First-principles data

- Na2GaAs2 (space group C2/m): r2SCAN meta-GGA electrons per atom (filled shells, Ga 4s) 1.1, band centre from the Fermi level (filled shells, Ga 4s) -7.26 eV, electrons per atom (filled shells, Ga 4p) 1.9, electrons per atom (filled shells, As 4s) 1.6, band centre from the Fermi level (filled shells, As 4s) -10.93 eV, electrons per atom (filled shells, As 4p) 4.0
- Cu2Ti3Nb(PO4)6 (space group R3): r2SCAN+U volume 13 Å³ per atom
- Ba3Sb2O8 (space group R-3m): r2SCAN meta-GGA gap slope with pressure 24.6 meV/GPa, calculated gap slope with log volume -1.71 eV, calculated least direct gap slope with log volume -1.71 eV, hydrostatic bulk modulus 69.7 GPa
- Fe7O8 (space group P-1): r2SCAN+U hole mass (at 10° from b) 3.3 m_e, hole mass (at 10° from [10−1]) 12 m_e
- Pd6Au5Te (space group Immm): r2SCAN meta-GGA formation energy -0.2 eV per atom
- Bi2FeF8 (space group C2/m): r2SCAN+U+rVV10 electrons per atom (filled shells, Bi 6s) 1.9, band centre from the valence band top (filled shells, Bi 6s) -9.12 eV, electrons per atom (filled shells, Bi 6p) 1.0, band centre from the valence band top (filled shells, Bi 6p) -6.01 eV, electrons per atom (filled shells, Fe 3d) 6.1, band centre from the valence band top (filled shells, Fe 3d) -3.25 eV
- YPd3Au2 (space group Cmmm): r2SCAN meta-GGA nearest neighbours (Pd–Au) 2.86 Å, nearest neighbours (Y–Pd) 2.87 Å
- CrFe2Ru (space group P4/mmm): r2SCAN meta-GGA volume 13 Å³ per atom